Simulation summary

- Ba2Bi2O7 (Imma), self-trapped hole: r2SCAN meta-GGA trapping energy 0.20 eV, trap level above the valence band edge 0.79 eV, structural distortion energy ΔE$_{dist}$ 0.59 eV